Calculated properties

pristine (-111) facet of m-HfO2, N atom (bonded to 2 C and Si) of intact adsorbed SiH(NMe2)3, areal coverage of 0.76 per square nanometer by r2SCAN+rVV10 => length of the N–C bond 1.45 Å, length of the N–Si bond 1.75 Å, height z (z = 0 at the top heavy atom of the adsorbate-free surface) 2.8 Å
chlorinated α-Al2O3(0001), with 5.1 terminal Cl and 5.1 bridging OH per nm², N atom (in C4H13N2Si; bonded to 2 C and Si, and to Al of the surface) of the adsorbed product of the step O-H* + SiH(NMe2)3 → O-SiH(NMe2)2* + HNMe2, areal coverage of 0.73 per square nanometer by r2SCAN+rVV10 (remark: the product may have lower forms) => length of the N–C bond 1.50 Å, length of the N–Si bond 1.85 Å, bond length between adsorbate N and surface Al 1.90 Å, height z (z = 0 at the top heavy atom of the adsorbate-free surface) -0.4 Å
bare Cu(111), N atom (in C8H24N4Ta; bonded to 2 C and Ta; one of 4 alike) of the adsorbed product of the step Ta(NMe2)5 → Ta(NMe2)4* + NMe2*, coverage 1.14 per nm² by r2SCAN+rVV10 (remark: the product may have lower forms) => length of the N–C bond 1.44 Å, length of the N–Ta bond 1.95 Å, height z (z = 0 at the top heavy atom of the adsorbate-free surface) 3.3 Å
hydroxylated bixbyite In2O3(111), with 3.4 bridging OH per nm², N atom (in C8H24N4Ta; bonded to 2 C and Ta) of the adsorbed product of the step O-H* + Ta(NMe2)5 → O-Ta(NMe2)4* + HNMe2, coverage 0.56 per nm² by r2SCAN+rVV10 (remark: the product may have lower forms) => length of the N–C bond 1.45 Å, length of the N–Ta bond 1.97 Å, height z (z = 0 at the top heavy atom of the adsorbate-free surface) 3.1 Å
pristine MgO (100) facet, N atom (bonded to 2 C and W, and to Mg of the surface; one of 2 alike) of intact adsorbed W(NtBu)2(NMe2)2, areal coverage of 0.57 per square nanometer by r2SCAN+rVV10 => length of the N–C bond 1.46 Å, length of the N–W bond 2.13 Å, bond length between adsorbate N and surface Mg 2.18 Å, height z (z = 0 at the top heavy atom of the adsorbate-free surface) 2.3 Å
a-InGaZnO4 (6.9 OH/nm²), N atom (in C8H19N2OW; bonded to C and W, and to Ga of the surface) of the adsorbed product of the step O-W(NtBu)2(NMe2)* + H2O → O-W(NtBu)2(OH)* + HNMe2 (earlier: W(NtBu)2(NMe2)2 binds at O-H and loses NMe2 as HNMe2), areal coverage of 0.86 per square nanometer by r2SCAN+rVV10 (remark: one small patch, and a learned potential made the glass; the surface is metastable, as it has a lower form; the product may have lower forms) => length of the N–C bond 1.48 Å, length of the N–W bond 1.90 Å, bond length between adsorbate N and surface Ga 2.00 Å, height z (z = 0 at the top heavy atom of the adsorbate-free surface) 0.8 Å
uncovered (111) face of iridium, N atom (in C2H6N; bonded to 2 C, and to Ir of the surface) of the adsorbed product of the step Ta(NMe2)5 → Ta(NMe2)4* + NMe2*, areal coverage of 0.98 per square nanometer by r2SCAN+rVV10 (remark: the product may have lower forms) => length of the N–C bond 1.44 Å, bond length between adsorbate N and surface Ir 1.97 Å, height z (z = 0 at the top heavy atom of the adsorbate-free surface) 2.1 Å
O(2×2)/Ru(0001) surface with hcp-site O at 1/4 ML coverage, N atom (bonded to 2 C and Si) of intact adsorbed SiH3(NEt2), areal coverage of 0.99 per square nanometer by r2SCAN+rVV10 (remark: at best metastable, as a reacted form is lower) => length of the N–C bond 1.46 Å, length of the N–Si bond 1.70 Å, height z (z = 0 at the top heavy atom of the adsorbate-free surface) 2.9 Å